First-principles data

compound  space group  functional  highest polar LO phonon frequency [cm^-1]
Ba₂SrCaS₄  P2/m, #10  r2SCAN and r2SCAN+rVV10  292
AgCd₂AlTe₄  I4̄2m, #121  r2SCAN and r2SCAN+rVV10  316